formula, symmetry, functional, remark, energy of mixing from RuIn3 and RuAl3 in the P42/mnm structure [meV/atom]
ordered RuAl0.75In2.25, "P1, #1", optB88-vdW, doubtful: it includes the strain energy of another functional's geometry, 35.20